Simulation summary

CH3C(O)CHCHCHCHCH* → CH2C(O)CHCHCHCHCH* + H* on Mo(110) by harmonic transition-state theory on RPBE//rev-vdW-DF2 -> log10 of the rate constant of the forward reaction in s⁻¹ at 200 °C 3.9, log10 of the rate constant of the forward reaction in s⁻¹ at 300 °C 5.5, log10 of the rate constant of the forward reaction in s⁻¹ at 400 °C 6.6, log10 of the backward rate constant in site⁻¹ s⁻¹ at 300 °C and unit coverages 1.3
reaction Ru(acac)2* + O* → Ru(acac)* + CH3C(O)2CHC(CH3)O* on Ru(10-15), acac: acetylacetonate by harmonic transition-state theory on optB88-vdW//rev-vdW-DF2 (remark: the same calculation in rev-vdW-DF2 missed its lab check on barriers; a much lower path may exist) -> log10(kf/s⁻¹) at 200 °C, per site at unit coverages -13.7, log10(kf/s⁻¹) at 300 °C, per site at unit coverages -9.2, log10(kf/s⁻¹) at 400 °C, per site at unit coverages -6.0, log10 of the backward rate constant in site⁻¹ s⁻¹ at 300 °C and unit coverages -4.0
the reaction Rh(acac)(CO)2* → Rh(acac)(CO)* + CO* on Rh(111) precovered with 1.3 acac per nm², 1.57 nm² cell, acac: acetylacetonate by harmonic transition-state theory on RPBE//rev-vdW-DF2 (remark: may be too fast, as any rise to the separated fragments isn't counted) -> log10 of the rate constant of the forward reaction in s⁻¹ at 200 °C 12.2, log10 of the rate constant of the forward reaction in s⁻¹ at 300 °C 12.5, log10 of the rate constant of the forward reaction in s⁻¹ at 400 °C 12.7, log10 of the reactive uptake coefficient at 300 °C, excluding site blocking by the layer -5.8
elementary step AlH(CH3)2Cl* + Rh(CO)2* → Al(CH3)2Cl* + RhH(CO)2* on Al/Rh-terminated RhAl(110) by harmonic transition-state theory on r²SCAN+rVV10//rev-vdW-DF2 (remark: the same calculation in rev-vdW-DF2 missed its lab check on barriers; a bond is so stretched that an adsorbate may be little more than its pieces; the saddle has no imaginary mode on a rigid slab; the barrier may be far too high, as the path may not begin at the reactant's lowest pose) -> log10(kf/s⁻¹) at 200 °C, per site at unit coverages 1.3, log10(kf/s⁻¹) at 300 °C, per site at unit coverages 3.3, log10(kf/s⁻¹) at 400 °C, per site at unit coverages 4.7
SiBr2I_ad → SiBr2_ad + I_ad on TiSi2(021) (C49 phase, Si termination, axes b > c > a) by harmonic transition-state theory on optB88-vdW//rev-vdW-DF2 (remark: the same calculation in rev-vdW-DF2 missed its lab check on barriers; the surface itself rearranges; a bond is so stretched that an adsorbate may be little more than its pieces; a lower path, on which other bonds change too, may exist; the barrier may be far too high, as the path may not begin at the reactant's lowest pose) -> log10 of the rate constant of the forward reaction in s⁻¹ at 200 °C 8.5, log10 of the rate constant of the forward reaction in s⁻¹ at 300 °C 9.3, log10 of the rate constant of the forward reaction in s⁻¹ at 400 °C 9.9
H atom transfer from adsorbed Ru(C2H5)Cl3 to the Al-terminated RuAl(100) surface, leaving Ru(C2H4)Cl3* by harmonic transition-state theory on optB88-vdW//rev-vdW-DF2 (remark: the same calculation in rev-vdW-DF2 missed its lab check on barriers) -> log10 of the rate constant of the forward reaction in s⁻¹ at 200 °C -1.9, log10 of the rate constant of the forward reaction in s⁻¹ at 300 °C 0.6, log10 of the rate constant of the forward reaction in s⁻¹ at 400 °C 2.5
H atom transfer from adsorbed CH3CH2CH3 to the Si-terminated Mo3Si(110) surface, leaving CH3CH2CH2* by harmonic transition-state theory on rev-vdW-DF2 (remark: this method missed its lab check on barriers; the barrier may be too low, as DFT didn't follow the whole path) -> log10 of the rate constant of the forward reaction in s⁻¹ at 200 °C 0.8, log10 of the rate constant of the forward reaction in s⁻¹ at 300 °C 2.7, log10 of the rate constant of the forward reaction in s⁻¹ at 400 °C 4.0, log10 of the backward rate constant in site⁻¹ s⁻¹ at 300 °C and unit coverages 5.1, reactive sticking coefficient at 300 °C (log10) -9.6
the reaction CH2NH* → CH2N* + H* on Si-terminated tetragonal MoSi2(112) by harmonic transition-state theory on rev-vdW-DF2 (remark: this method missed its lab check on barriers) -> log10 of the rate constant of the forward reaction in s⁻¹ at 200 °C 1.6, log10 of the rate constant of the forward reaction in s⁻¹ at 300 °C 3.5, log10 of the rate constant of the forward reaction in s⁻¹ at 400 °C 4.9, log10 of the backward rate constant in site⁻¹ s⁻¹ at 300 °C and unit coverages 1.4, reactive sticking coefficient at 300 °C (log10) -0.1
the reaction HCl* → Cl* + H* on Ir(111) precovered with 5.8 O per nm², 1.03 nm² cell by harmonic transition-state theory on r²SCAN+rVV10//rev-vdW-DF2 (remark: the same calculation in rev-vdW-DF2 missed its lab check on clean surfaces' barriers; an adsorbed state may be short-lived) -> log10 of the rate constant of the forward reaction in s⁻¹ at 200 °C 11.1, log10 of the rate constant of the forward reaction in s⁻¹ at 300 °C 11.4, log10 of the rate constant of the forward reaction in s⁻¹ at 400 °C 11.5
Br atom transfer from adsorbed SiBr2Cl2 to the Si-terminated Mo5Si3(110) surface, leaving SiBrCl2* by harmonic transition-state theory on optB88-vdW//rev-vdW-DF2 (remark: the same calculation in rev-vdW-DF2 missed its lab check on barriers; DFT didn't follow the whole path) -> log10 of the rate constant of the forward reaction in s⁻¹ at 200 °C 9.1, log10 of the rate constant of the forward reaction in s⁻¹ at 300 °C 9.8, log10 of the rate constant of the forward reaction in s⁻¹ at 400 °C 10.2, log10 of the backward rate constant in site⁻¹ s⁻¹ at 300 °C and unit coverages -5.3, reactive sticking coefficient at 300 °C (log10) -2.4
*CCCCC → *CCCC + *C on RhSi(011) (MnP type, Si-terminated, cell axes b < a < c) by harmonic transition-state theory on optB88-vdW//rev-vdW-DF2 (remark: the same calculation in rev-vdW-DF2 missed its lab check on barriers) -> log10 of the rate constant of the forward reaction in s⁻¹ at 200 °C -6.0, log10 of the rate constant of the forward reaction in s⁻¹ at 300 °C -2.6, log10 of the rate constant of the forward reaction in s⁻¹ at 400 °C -0.2, log10 of the backward rate constant in site⁻¹ s⁻¹ at 300 °C and unit coverages 3.6
the reaction CH3NHCH* → CH3NHC* + H* on W(110) by harmonic transition-state theory on RPBE//rev-vdW-DF2 -> log10 of the rate constant of the forward reaction in s⁻¹ at 200 °C 10.8, log10 of the rate constant of the forward reaction in s⁻¹ at 300 °C 11.2, log10 of the rate constant of the forward reaction in s⁻¹ at 400 °C 11.5, log10 of the backward rate constant in site⁻¹ s⁻¹ at 300 °C and unit coverages 5.1
the reaction Ni(CH3N(CH3)CH2C(CH3)O)(dmap)* → Ni(dmap)* + CH3N(CH3)CH2C(CH3)O* on Ni-terminated δ-Ni2Si(100) (axes b < a < c), dmap: 1-dimethylamino-2-propoxide by harmonic transition-state theory on r²SCAN+rVV10//rev-vdW-DF2 (remark: the same calculation in rev-vdW-DF2 missed its lab check on barriers; the surface itself rearranges; the barrier may be too low, as DFT didn't follow the whole path; the barrier may be far too high, as the path may not begin at the reactant's lowest pose) -> log10 of the rate constant of the forward reaction in s⁻¹ at 200 °C 4.1, log10 of the rate constant of the forward reaction in s⁻¹ at 300 °C 5.6, log10 of the rate constant of the forward reaction in s⁻¹ at 400 °C 6.7, log10 of the backward rate constant in site⁻¹ s⁻¹ at 300 °C and unit coverages 0.8
bond cleavage in SiH3N(CH3)2* yielding SiH2N(CH3)2* and H* on the Ni/Si-terminated (111) facet of NiSi decorated with Si adatoms at 2.6 nm⁻², surface cell area 1.16 nm² by harmonic transition-state theory on RPBE//rev-vdW-DF2 (remark: the saddle is mainly another motion than the bond's breaking; may be too fast, as any rise to the separated fragments isn't counted; the reactant is unbound in this method, so this means little) -> log10 of the rate constant of the forward reaction in s⁻¹ at 200 °C 7.1, log10 of the rate constant of the forward reaction in s⁻¹ at 300 °C 8.0, log10 of the rate constant of the forward reaction in s⁻¹ at 400 °C 8.7